Computed values

α-cristobalite SiO2(101) with 4.9 single silanols per nm², reaction O-InEt2* + NH3 → O-InEt(NH2)* + C2H6 (co-reactant's ligand exchange; following O-H* + InEt3 → O-InEt2* + C2H6; the grafted In is bonded to one O and one OH of the surface), 1.63 nm² cell / HSE06-D3(BJ)//r2SCAN+rVV10 / lowest unoccupied level of the slab (after the step, with any gaseous product gone, relative to vacuum): -1.22 eV